According to TM, Ti5MnRh4 in P4/mmm, no. 123 has a density of states within about 0.2 eV of the Fermi level of 0.709 states/eV per atom.
At the DFT-PBEsol level, LaMnIn5 in P4/mmm (+0.5% biaxial strain in the (100) plane) shows a magnetic moment of 0.38 μB/atom.
According to DFT-PBEsol, P3-type NaVS2 (+1% uniaxial deformation along [11-20]) (remark: not the ground state) has a density of states within about 0.2 eV of the Fermi level of 1.002 states/eV per atom, a mean Fermi velocity of 0.885 10⁵ m/s, a spin polarisation near the Fermi level of 98.03 %, a largest spin moment on one atom of 1.807 μB, an energy relative to the unstrained cell of -0.457 meV/atom and a uniaxial stress, positive in tension of -0.085 GPa.
At the DFT-r2SCAN level, HfZrZn2Ga4 in I4/mmm, no. 139 (-0.5% equibiaxial strain in (110)) shows a volume of 16.2 Å³/atom.
According to SevenNet-l3i5 (machine-learned potential), Pb3CdBi in P21/m, no. 11 (in the unit cell of In3CdBi) (remark: doubtful: it relaxed to a cell whose proportions differ from the given one's by over 8%) has a shear modulus (Hill average) of 4.32 GPa, a Young's modulus (Hill average) of 12.61 GPa, a Poisson's ratio (Hill average) of 0.460, a longitudinal speed of sound in a polycrystal of 2.293 km/s, a transverse speed of sound in a polycrystal of 0.628 km/s and an elastic Debye temperature of 69.75 K.
According to DFT-PBEsol, La2NiGaO6 in C2/m, no. 12 (alternating spin-up and spin-down (110) planes) has a volume of 11.5 Å³/atom.
At the DFT-r2SCAN level, NbMoSi2C4 in P3m1, no. 156 (P3m1 ordering, 30% unlike pairs) shows a formation energy of 0.08 eV/atom.
According to DFT-PBEsol, PbSb3 in R-3m, no. 166 has a calculated band gap of 0.00 eV.
At the GFN1-xTB (tight binding) level, SnGe3C6 in I-4m2, no. 119 shows a shear modulus (Hill average) of 114.6 GPa, a Young's modulus (Hill average) of 287.0 GPa, an elastic constant C11 of 366.7 GPa, an elastic constant C12 of 69.73 GPa and an elastic constant C13 of 133.7 GPa.
At the PET-OMat-S (machine-learned potential) level, In5NAs3Sb in R3m shows a bulk modulus of 48 GPa.
According to DFT (LDA), PtZn2Ge in P63/mmc, no. 194 ((0001) biaxial strain, ε_∥ = +3%, ε_⊥ = 0) has a density of states within about 0.2 eV of the Fermi level of 0.194 states/eV per atom.
At the PBEsol+SOC level, C12H24MnN6O2S4 in P21/c, no. 14 shows a calculated band gap of 1.76 eV.
According to WC, a sheet of GaB3N2P2 (+2% uniaxial strain in its plane, at right angles to a shortest lattice vector, other dimensions held) (remark: doubtful) has an ionization potential of 5.20 eV.
At the PET-OMat-S (machine-learned potential) level, MnGaAl3 in Imma, no. 74 ((001) biaxial strain, ε_∥ = +1.5%, ε_⊥ = 0) shows an energy relative to the unstrained cell of 4.699 meV/atom and a mean in-plane stress, positive in tension of 3.116 GPa.
At the DFT-PBEsol level, Nb3Al2Mo4 in P-3m1, no. 164 (-3% uniaxial deformation along [1-100]) shows a density of states within about 0.2 eV of the Fermi level of 0.649 states/eV per atom, an energy relative to the unstrained cell of 8.791 meV/atom and a uniaxial stress, positive in tension of -5.960 GPa.
At the HSE06+D3 level, C6H4Te4 in P21/c, no. 14 shows a density of 3.664 g/cm³, a mean distance to the nearest neighbour of 1.405 Å, a lattice constant a of 14.57 Å, a lattice constant b of 4.544 Å, a lattice constant c of 20.05 Å and a β of the conventional cell of 126.8 °.
According to optPBE-vdW, BaHfSb2O8 in P-3m1 has an electron effective mass of 0.43 m_e.
According to HSE03+SOC, Rh3Ni3Ru2Al8 in P4/mmm (P4/mmm order with 50% unlike pairs) has a calculated band gap of 0.00 eV.
According to HSE06+BSE, PbTiAs2O8 in C2/m, no. 12 ((010) biaxial strain, ε_∥ = +4.5%, ε_⊥ = 0) has a binding energy of the lowest direct exciton of 0.994 eV and a refractive index at 589 nm with excitons of 2.120.
According to TASK, FeTe in Fm-3m (remark: not the ground state) has a magnetic moment of 1.80 μB/atom.
According to PET-OMat-S (machine-learned potential), HfRhPdZn in I-4m2 has an elastic constant C44 of 77.03 GPa, a Poisson's ratio (Hill average) of 0.344, a longitudinal speed of sound in a polycrystal of 4.528 km/s, a transverse speed of sound in a polycrystal of 2.208 km/s and an elastic Debye temperature of 294.2 K.
According to DFT-HSE06, Y2Fe2In in Cmmm, no. 65 ((010) biaxial strain, ε_∥ = +1.6%, ε_⊥ = 0) has a calculated band gap of 0.00 eV.
At the OFR2 level, Pt2NiZn in I4/mmm, no. 139 (moments aligned ferromagnetically) shows a spin polarisation near the Fermi level of -51.62 % and a largest spin moment on one atom of 0.844 μB.
According to SevenNet-l3i5 (machine-learned potential), SrBaZr2O6 in P4/mmm, no. 123 has a volume of 15.1 Å³/atom.